GGA-PBEsol run on In2Te (C2/m) finished: minimum nearest-neighbour distance = 3.028 Å
GGA-PBEsol run on ScAgF4 (P2_1/c, #14) finished: minimum nearest-neighbour distance = 1.975 Å
r²SCAN run on Ag3Cd2BiO6 (C2/m, #12) finished: minimum nearest-neighbour distance = 2.072 Å
HSE run on Li2Ba2ZrS5 (C2/m, #12) finished: minimum nearest-neighbour distance = 2.353 Å
r²SCAN run on Pd4CuIn (C2/m, #12) finished: minimum nearest-neighbour distance = 2.709 Å
r²SCAN run on Ti2IrGe2 (C2/m, #12) finished: minimum nearest-neighbour distance = 2.430 Å
r²SCAN run on Sn5BiSe6 (C2/m, #12) finished: minimum nearest-neighbour distance = 2.963 Å
HSE run on YInSe3 (P2_1/m, #11) finished: minimum nearest-neighbour distance = 2.525 Å
r²SCAN run on La3GaO (C2/m, #12) finished: minimum nearest-neighbour distance = 2.354 Å
r²SCAN run on TaO2 (P2_1/c, #14) finished: minimum nearest-neighbour distance = 1.949 Å
r²SCAN run on TiAl5 (C2/m) finished: minimum nearest-neighbour distance = 2.786 Å
r²SCAN run on Mg5HfAu6 (C2/m, #12) finished: minimum nearest-neighbour distance = 2.826 Å
GGA-PBEsol run on CsMgTlTe2 (C2/m, #12) finished: minimum nearest-neighbour distance = 2.813 Å
GGA-PBEsol run on La2AgSi2 (C2/m) finished: minimum nearest-neighbour distance = 2.367 Å
HSE run on Ba2In2O5 (C2/m) finished: minimum nearest-neighbour distance = 2.036 Å
r²SCAN run on TlCoCl3 (P6_3/mmc, #194), (10-10)-oriented surface, 11.7 Å film (remark: doubtful: the run may have ended in a false, metastable or unconverged electronic or spin state) finished: minimum nearest-neighbour distance = 2.375 Å
HSE run on ScBiS3 (P2_1/m, #11) finished: minimum nearest-neighbour distance = 2.539 Å
r²SCAN run on MgSn5Te6 (C2/m) finished: minimum nearest-neighbour distance = 3.040 Å
r²SCAN run on Pd5S2 (C2/c) finished: minimum nearest-neighbour distance = 2.326 Å
r²SCAN run on IrP2 (P2_1/c, #14) finished: minimum nearest-neighbour distance = 2.224 Å
GGA-PBEsol run on SrSb2 (P2_1/m, #11) finished: minimum nearest-neighbour distance = 2.941 Å
r²SCAN run on ScPdSi (P-6m2, #187), (11-20)-oriented surface, 6.3 Å film (remark: doubtful: the cells may differ in a second way, such as a distortion that only some of them made, so their differences needn't come from the stated change) finished: minimum nearest-neighbour distance = 2.398 Å
HSE run on MgZn5O6 (C2/m, #12) finished: minimum nearest-neighbour distance = 2.113 Å
HSE run on MgPb3S3Se (Cm, #8) finished: minimum nearest-neighbour distance = 2.663 Å
HSE run on BiGaSe3 (P2_1/m, #11) finished: minimum nearest-neighbour distance = 2.330 Å
r²SCAN run on MnPt2Cu6 (C2/m, #12) (remark: not the ground state) finished: minimum nearest-neighbour distance = 2.504 Å
r²SCAN run on Sr3Si2As4 (C2/c, #15) finished: minimum nearest-neighbour distance = 2.331 Å
r²SCAN run on Ga4AlAs5 (Cm, #8) finished: minimum nearest-neighbour distance = 2.451 Å
r²SCAN run on AgZn4 (C2/m, #12) finished: minimum nearest-neighbour distance = 2.682 Å
r²SCAN run on Y3Ru2Ge4 (C2/m, #12) finished: minimum nearest-neighbour distance = 2.420 Å
GGA-PBEsol run on MnRh3Pt (P21/m) (remark: not the ground state) finished: minimum nearest-neighbour distance = 2.579 Å
HSE run on BaCoTaO5 (C2/c, #15) finished: minimum nearest-neighbour distance = 1.863 Å